Simulation summary

La<sub>2</sub>MgSr<sub>8</sub>Ba in Imm2 by r2SCAN+SOC (remark: doubtful: it includes the strain energy of another functional's geometry) -> enthalpy of mixing ΔH<sub>mix</sub> from the Amm2 end members BaSr<sub>4</sub>La and Sr<sub>4</sub>MgLa 8.323 meV atom⁻¹